{"formula": "interstitial H at the (100) twin boundary in monoclinic HfO2", "case": "most stable interstitial site, charge +1, one solute atom per 1.10 nm²", "xc": "DFT-r2SCAN", "remark": "not checked against measurements; no finite-size charge correction", "E_segr vs interstitial solute in bulk HfO2 (<0 = bound) [eV]": -0.03}